Computed values

Task: estimate the PBEsol result for Rh3Co4Ti [No. 25].
Answer: unit-cell parameter a 2.664 Å, unit-cell parameter b 4.148 Å, cell length c 8.823 Å, mass per unit volume 10.09 g cm⁻³, average nearest-neighbor distance 2.519 Å and Co–neighbour distance averaged over the 12 closest atoms 2.570 Å

Task: estimate the HSE06 result for Tl2MnBrCl5 [No. 107].
Answer: calculated bandgap energy 1.19 eV

Q: What does r2SCAN give for a neutral tungsten vacancy (V(W)) in HfNb2WN4 [No. 187] (32-atom host supercell)?
A: The DOS within ~0.4 eV of EF is 0.292 states/eV per atom.

Task: estimate the HSE06 result for neutral cobalt on the tungsten site (Co(W)) in WCo2Ga [No. 123] (32-atom supercell, elemental reference states) (remark: doubtful: it includes the strain energy of another functional's geometry).
Answer: energy of formation 1.80 eV

Task: estimate the B3LYP result for scheelite-type barium molybdate(VI) [No. 88].
Answer: calculated bandgap energy 6.02 eV
When it is measured, the optical gap is 4.47 eV (scheelite, powder, ball-milled 30 min at 850 rpm, crystallite size 27 nm, UV-Vis absorption).

Q: What does r2SCAN give for a (100)-oriented surface of CaAu2Si2 [No. 139] (slab thickness = 12.9 Å)?
A: The workfunction is 4.32 eV.

Q: What does r²SCAN+SOC give for the (001) surface of PtPd6Au2 [C2/m] (15.8 Å film)?
A: The DOS within ~0.2 eV of EF is 1.460 states/eV per atom.

Task: estimate the r²SCAN+SOC result for zinc on the platinum site (Zn(Pt)) in YPtPdIn [No. 216] (1 in every 8 substituted) (remark: doubtful: it includes the strain energy of another functional's geometry).
Answer: substitution energy E_sub 1.25 eV

Task: estimate the r²SCAN+SOC result for a neutral vanadium vacancy (Vac(V)) (site 2 of 4) in V8GaC4 [No. 2] (26-atom host supercell).
Answer: DOS within ~0.4 eV of EF 0.608 states/eV per atom

Q: What does r²SCAN+D4 give for a neutral Al vacancy in MgGaAlO4 [C2/m] (42-atom cell)?
A: The total magnetic moment per cell is 3 μ_B and the highest spin magnetic moment among all atomic sites is 0.684 μ_B.

Q: What does PET-MAD-S 1.6+D3(BJ) (machine-learned potential) give for MgHgZn2Te2Se2 [No. 1]?
A: The vt (polycrystal) is 1.871 km/s and the θD from elastic constants is 206.3 K.

Q: What does PBEsol give for vanadium on the titanium site in corundum-type dititanium trioxide [No. 167] (1 in every 16 substituted)?
A: The substitution energy E_sub is 1.51 eV.

Task: estimate the r2SCAN result for a neutral C vacancy (site 2 of 6) in GeSi3C3Sn [P3m1] (48-atom cell, from the pure elements).
Answer: energy of formation 2.77 eV

Task: estimate the r2SCAN result for ZrAuGa [No. 216].
Answer: unit-cell parameter a 6.264 Å, mass per unit volume 9.671 g cm⁻³, average nearest-neighbor distance 2.713 Å and shortest interatomic distance 2.713 Å

Task: estimate the PBEsol result for RbKN6 [No. 97].
Answer: longitudinal acoustic velocity (polycrystalline average) 3.802 km/s, vt (polycrystal) 2.114 km/s and θD from elastic constants 270.9 K

Task: estimate the MS-PBEl result for a (100)-oriented surface of SrNbIr [No. 129] (slab thickness = 9.1 Å).
Answer: workfunction 3.10 eV